DFT results

Ca4Mg2Zn3 (space group C2/m) / r²SCAN / electronic density of states at the Fermi level N(EF) 0.70 per eV per atom